Computed values

## rhombohedral PdNi (R-3m, rhombohedral)
r2SCAN results
density of states within about 0.4 eV of the Fermi energy: 1.070 states/eV per atom
spin polarization near EF: -72.62 %
highest spin magnetic moment among all atomic sites: 0.917 Bohr magnetons

## rhombohedral Hf5C3N2 (R-3m, rhombohedral), neutral carbon vacancy defect (site 2 of 2), 30-site supercell
PBE results
remark: doubtful: it relaxed to a cell whose proportions differ from the given one's by over 8%
density of states within about 0.4 eV of the Fermi energy: 0.257 states/eV per atom

## Ru3RhAl4 (Im-3m), Ni substituting for Rh, 1 in 4
PBEsol results
ΔE_sub: 0.68 eV

## α-lithium nitride, neutral lithium vacancy defect (6-fold site), 32-site supercell
r2SCAN results
highest spin magnetic moment among all atomic sites: 0.322 Bohr magnetons